crystal	symmetry	system	functional	range of the isomer shifts of ⁵⁷Fe's sites [mm/s]	quadrupole splitting of ⁵⁷Fe [mm/s]
Fe₇Ru₂Si₉ (iron ruthenium silicide)	P3̄m1, trigonal	element: Fe	DFT (r2SCAN)	0.08	0.10